Simulation summary

Calculations on Al(CH3)2ClI* on Al/Cu-terminated θ-CuAl2(101) with rev-vdW-DF2 yield a minimum adsorbate–surface Cl–Al distance of 2.45 Å, a minimum adsorbate–surface I–Al distance of 2.80 Å, a minimum adsorbate–surface I–Cu distance of 2.95 Å, a d(Al–C) in the adsorbate of 1.95 Å, a d(Al–Cl) in the adsorbate of 2.30 Å and a d(Al–I) in the adsorbate of 2.79 Å.